First-principles data

LDA predicts that the Ba-Rh-Zn-Cd compound Ba3Rh6Zn2Cd (space group C2/m) (remark: doubtful: it includes the strain energy of another functional's geometry) has an excess enthalpy over a mechanical mixture of R-3m BaRh2Zn and R-3m BaRh2Cd of 7.881 meV atom⁻¹.